crystal, space group, system, theory, remark, isotropic hyperfine coupling constant of ⁶⁷Zn [MHz], ⁶⁷Zn anisotropic hyperfine constant b (A∥ = a + 2b) [MHz]
rutile SnO₂, "P4₂/mnm, no. 136", "nearest-neighbor Zn_Sn–N_O pair, charge 0, spin 1/2, about C1 symmetry, nucleus: Zn with 5 O at 1.92 to 2.22 Å, part of the defect, 2.46 Å from the atom with the most spin", PBEsol on HSE06 geometries, the isotropic part lacks core polarization, -4.83, -2.96
diamond cubic Si, -, "nearest-neighbor Zn_Si–Pt_Si pair, charge -1, spin 1/2, about Cs symmetry, nucleus: Zn with 3 Si at 2.35 to 2.37 Å and 1 Pt at 2.54 Å, part of the defect, 2.54 Å from the atom with the most spin", PBEsol on HSE06 geometries, "sensitive to the k-mesh; rough, as it's sensitive to the k-mesh; the isotropic part lacks core polarization", -2.59, 1.01
wurtzite ZnO, P63mc, "Ag on Zn's site next to a vacancy of Zn, charge -2, spin 1/2, about Cs symmetry, nucleus: Zn with 4 O at 1.89 to 1.99 Å, 3.19 Å from the atom with the most spin, mean of 2 alike", PBEsol on HSE06 geometries, the isotropic part lacks core polarization, -6.70, -1.09
wurtzite AlN, P63mc, "Zn on Al's site next to Zn on Al's site, charge 0, spin 1, about Cs symmetry, nucleus: Zn with 4 N at 1.97 to 2.20 Å, part of the defect, 2.2 Å from the atom with the most spin", DD-PBE0 on HSE06 geometries, sensitive to the k-mesh; the isotropic part lacks core polarization, -25.4, 4.53
InGaZnO₄, "P2/m, no. 10", "point defect Re_Ga, Ga and Zn ordered in rows, charge +1, spin 3/2, about C1 symmetry, nucleus: Zn with 4 O at 1.95 to 1.98 Å, 3.52 Å from the atom with the most spin", PBEsol on HSE06 geometries, the isotropic part lacks core polarization, 15.4, 0.53
α-Al₂O₃, "R3̄c, no. 167", "nearest-neighbor Zn_Al–Mg_Al pair, charge -1, spin 1/2, about C1 symmetry, nucleus: Zn with 6 O at 1.92 to 2.13 Å, part of the defect, 2.08 Å from the atom with the most spin", DFT-HSE06, "HSE06, which gave the structure, may spread the hole too far; the isotropic part lacks core polarization", -53.2, 14.0
A-type La₂O₃, -, "point defect Zn_La, charge +2, spin 3/2, about C3v symmetry, nucleus: Zn with 4 O at 2.00 to 2.06 Å, part of the defect, 3.36 Å from the atom with the most spin", PBEsol on HSE06 geometries, "a lower, rearranged state exists; the ground state is unsure; the isotropic part lacks core polarization", -2.63, 0.01
wurtzite GaN, "P6₃mc, no. 186", "nearest-neighbor Zn_Ga–Mg_Ga pair, charge -1, spin 1/2, about C1 symmetry, nucleus: Zn with 4 N at 1.99 to 2.06 Å, part of the defect, 2.06 Å from the atom with the most spin", DFT-HSE06, the isotropic part lacks core polarization, -45.2, 7.24